First-principles data

hexagonal SiC (space group No. 186), substitutional Cl on the C site at the C-core 90° Shockley partial in the basal plane, 4H polytype, Burgers vector 1/3⟨1-100⟩, line along ⟨11-20⟩, glide plane (0001), core structure: glide set, with the double-period reconstruction, one defect per 12.3 Å of line; DFT-r2SCAN; shortest bond length of Cl at the dislocation core in the +1 charge state 2.14 Å; Löwdin atomic charge of Cl at the dislocation core (defect charge state +1) 0.16 e; core-centre distance of the minimum-energy site, charge +1 2.2 Å; excess Voronoi volume, in the undecorated dislocation core, of the lowest-energy site for defect charge +1 -1.1 %